Calculated properties

We ran r²SCAN on Ca2BaSb2 in #164 and found that its theoretical electronic band gap is 1.53 eV.
When LaH3 in #185 is calculated with r²SCAN, the theoretical electronic band gap is 1.18 eV. In the lab, LaH3 (Fm-3m) shows an optical gap of 1.87 eV.
When InAgSe in #129 is calculated with HSE, the theoretical electronic band gap is 0.18 eV.
When CsPbI3 in P63/mmc is calculated with HSE, the theoretical electronic band gap is 2.38 eV.
When Ac2BeSnO6 in R-3 is calculated with DD-r2SCANH with spin-orbit coupling, the theoretical electronic band gap is 6.34 eV.
We ran HSE on SbOF3 in Cmc21 and found that its theoretical electronic band gap is 4.39 eV.
We ran HSE on Cu2ZnSiO4 in C222 and found that its theoretical electronic band gap is 2.64 eV.
We ran HSE on RbTaB2O6 in Cm and found that its theoretical electronic band gap is 5.17 eV.
When Mn3Ca4O10 in #61 is calculated with r2SCAN+U, the theoretical electronic band gap is 1.50 eV.
We ran HSE on PtSrP2 in #63 and found that its theoretical electronic band gap is 0.12 eV.
When YPdPt2 in P4/mmm is calculated with r²SCAN, the theoretical electronic band gap is 0.00 eV.
We ran HSE on Na2OHBr in #11 and found that its theoretical electronic band gap is 4.97 eV.
When alpha-TiNBr is calculated with HSE, the theoretical electronic band gap is 1.60 eV.
We ran HSE on BiNa2K in #62 and found that its theoretical electronic band gap is 0.32 eV.
When PdSO4 in #15 is calculated with HSE, the theoretical electronic band gap is 3.16 eV.
When ordered Sr0.5Ca0.5I0.5Br1.5 in #7 is calculated with HSE, the theoretical electronic band gap is 5.01 eV.
When Ga2ZnAsP2H3Se in #4 is calculated with HSE, the theoretical electronic band gap is 2.72 eV.
We ran r²SCAN on NbAlPbSrO6 in #216 and found that its theoretical electronic band gap is 3.42 eV.
We ran r2SCAN+rVV10 on Ag3Zn2SbO6 in C2/m and found that its theoretical electronic band gap is 0.77 eV.
When massicot (PbO) is calculated with HSE, the theoretical electronic band gap is 2.96 eV. Experiment gives it a band gap of 2.7 eV (orthorhombic, indirect).
We ran DD-r2SCANH with spin-orbit coupling on GaCu2KS3 in #40 and found that its theoretical electronic band gap is 1.39 eV.
We ran r²SCAN on ThB6 in #221 and found that its theoretical electronic band gap is 0.00 eV. Measurements on ThB6 (Pm-3m) find a band gap of 0 eV (CaB6 type, a metal, no gap).
When PmTeCl in #129 is calculated with r2SCAN+rVV10 (remark: 4f levels left out), the theoretical electronic band gap is 0.74 eV.
When γ-Si3N4 in #227 is calculated with HSE, the theoretical electronic band gap is 4.76 eV. In experiments on it, the band gap is 5.05 eV (γ, spinel, direct).
We ran HSE on rutile TiO2 in #136 and found that its theoretical electronic band gap is 3.44 eV. Experimentally, TiO2 (P42/mnm) has a band gap of 3.0 eV (rutile, bulk).
When ScRa2SbO6 in #225 is calculated with G0W0 with spin-orbit coupling, the theoretical electronic band gap is 5.59 eV.
When Ta2Sn3HgBa6O18 in #87 is calculated with HSE, the theoretical electronic band gap is 2.38 eV.
We ran HSE on HgCuSI in #26 and found that its theoretical electronic band gap is 1.61 eV.
We ran HSE on PdAgRb2Cl5 in #123 and found that its theoretical electronic band gap is 1.93 eV.
When Cs2Au in I4/mmm is calculated with r²SCAN, the theoretical electronic band gap is 0.00 eV.
When BiBr3 in #167 is calculated with HSE06+D3, the theoretical electronic band gap is 2.33 eV.
When Bi2IrCoHf2 in #122 is calculated with HSE, the theoretical electronic band gap is 0.96 eV.